First-principles data

Task: estimate the GGA-PBEsol result for the (0 0 1) facet of SnGe2O6 in No. 15 (thickness t = 10.6 Å).
Answer: electron affinity χ 6.04 eV

Task: estimate the GGA-PBEsol result for GeSi3 in No. 5.
Answer: near-Fermi-level density of states (DOS, window half-width ≈ 0.4 eV) 0.139 states/eV per atom